We ran PET-MAD-S 1.6 (machine-learned potential) on Li4AlTaO6 (Amm2) (+3% biaxial strain in the (100) plane) and found that its strain-induced change in total energy is 7.269 meV per atom and its mean in-plane stress σ_∥ (positive = tensile) is 3.493 GPa.
When iron (I4/mmm) (+2.25% shear strain between [100] and [001]) is calculated with MACE-MPA-0 (machine-learned potential) (remark: doubtful), the strain-induced change in total energy is 1.953 meV per atom and the shear stress τ is 2.695 GPa.
When W2C (Pbcn) (+2.4% uniaxial strain along [001], other dimensions held) is calculated with PET-MAD-S 1.6 (machine-learned potential), the strain-induced change in total energy is 9.188 meV per atom and the uniaxial stress (+ tensile, − compressive) is 9.801 GPa.
We ran PBE on ordered NbAs₀.₁₂₅P₀.₈₇₅ (C2) (-0.75% biaxial strain in the (001) plane) and found that its strain-induced change in total energy is 2.673 meV per atom and its mean in-plane stress σ_∥ (positive = tensile) is -3.277 GPa.
We ran PET-MAD-S 1.6 (machine-learned potential) on InGa3Al2N6 (P3m1) (+2% biaxial strain in the (11-20) plane, other dimensions held) and found that its strain-induced change in total energy is 12.50 meV per atom and its mean in-plane stress σ_∥ (positive = tensile) is 8.230 GPa.
We ran r²SCAN on BaAu5 (P6/mmm) (+3% uniaxial strain along [1-100]) and found that its strain-induced change in total energy is 0.693 meV per atom and its uniaxial stress (+ tensile, − compressive) is 0.675 GPa.
When PbCd₃Se₄ (Cm) (+2.4% biaxial strain in the (100) plane, other dimensions held) is calculated with PET-OMat-S+D3(BJ) (machine-learned potential), the strain-induced change in total energy is 7.727 meV per atom and the mean in-plane stress σ_∥ (positive = tensile) is 1.662 GPa.
When In₄GaAlN₆ (Cm) (+2% uniaxial strain along [001]) is calculated with PBEsol, the strain-induced change in total energy is 2.867 meV per atom and the uniaxial stress (+ tensile, − compressive) is 3.391 GPa.